Calculated properties

formula	symmetry	system	functional	work function Φ [eV]
orthorhombic CrSn<sub>2</sub> (010) surface	Fddd, no. 70	terminated by a half layer of Cr<sub>2</sub>Sn<sub>2</sub> over Sn, Sn, Cr<sub>2</sub>Sn<sub>2</sub> and Sn	r2SCAN	4.23